compound & system & functional & conduction band minimum below the vacuum level [eV] \\
\hline
MgZn$_2$P$_2$ & slab model of the (11$\bar{2}$0) surface, ~8 Å thick, indexed on the ordered crystal's axes & HSE06 & 3.32 \\